{"compound": "CuCdAlTe3", "space_group": "Cm", "method": "SCAN", "remark": "doubtful: it includes the strain energy of another functional's geometry", "energy of formation [eV per atom]": -0.4}
{"compound": "strontium silver phosphide Sr2AgP", "space_group": "R-3m", "method": "PET-OMat-S (machine-learned potential)", "energy of formation [eV per atom]": -0.7}
{"compound": "Zn2GeO4", "space_group": "Pbam", "system": "cell parameters taken from Zn2SiO4", "measured": "unstrained Zn2GeO4 (R-3): band gap 4.68 eV", "method": "DD-RSH-CAM", "calculated smallest direct gap [eV]": 5.630}
{"compound": "lithium iridium selenide LiIrSe2", "space_group": "R-3m", "system": "under biaxial strain of -3% in the (11-20) plane", "method": "r2SCAN", "remark": "without LO-TO splitting", "top optical phonon [cm⁻¹]": 243}
{"compound": "Cu2B2STe3", "space_group": "C2", "method": "optPBE-vdW", "energy of formation [eV per atom]": 0.0}
{"compound": "Ba2GaTaO6", "space_group": "Fm-3m", "method": "PBEsol", "energy of formation [eV per atom]": -2.9}
{"compound": "MgSrAsBr", "space_group": "P4/nmm", "method": "r2SCAN", "lowest optical phonon at the zone centre (negative if imaginary) [cm⁻¹]": 31.91, "mean electronic relative permittivity": 6.278, "long-wavelength refractive index (mean over directions)": 2.506, "birefringence (extraordinary less ordinary index)": -0.309}
{"compound": "lithium titanium ruthenium arsenide LiTiRuAs", "space_group": "F-43m", "method": "PBEsol", "mean electron mass [electron masses]": 0.72}
{"compound": "Mg2CuAlSe4", "space_group": "I-42m", "system": "+3% biaxial strain in the (100) plane, other dimensions held", "method": "PET-OMAD-S (machine-learned potential)", "energy relative to the unstrained cell [meV/atom]": 15.04, "mean in-plane stress, positive in tension [GPa]": 3.203}
{"compound": "CdAg2GeTe2Se2", "space_group": "C2", "system": "under biaxial strain of +0.75% in the (100) plane", "method": "PET-OMAD-S (machine-learned potential)", "remark": "without LO-TO splitting", "top optical phonon [cm⁻¹]": 245}
{"compound": "AgScSSe", "space_group": "R3m", "method": "PBEsol", "remark": "without LO-TO splitting", "top optical phonon [cm⁻¹]": 345}
{"compound": "magnesium cadmium zinc telluride Mg2CdZnTe4", "space_group": "Amm2", "method": "HLE16", "mean electron mass [electron masses]": 0.22}
{"compound": "silver gold bromide AgAuBr4", "space_group": "C2/c", "method": "rVV10", "energy of formation [eV per atom]": -0.5}
{"compound": "GaCu2PSe4", "space_group": "I-42m", "system": "cell parameters taken from Cu2GaAsSe4", "method": "PBEsol", "lowest optical phonon at the zone centre (negative if imaginary) [cm⁻¹]": 51.93}
{"compound": "silver aluminum sulfide AgAlS2", "space_group": "P3m1", "system": "+3% (0001) biaxial strain, out-of-plane dimension fixed", "measured": "unstrained AgAlS2 (chalcopyrite, I-42d): band gap 3.13 eV", "method": "PBEsol", "calculated band gap [eV]": 1.7}
{"compound": "yttrium lutetium indium oxide YLuInO2", "space_group": "I4mm", "method": "MACE-MPA-0 (machine-learned potential)", "energy of formation [eV per atom]": -2.6}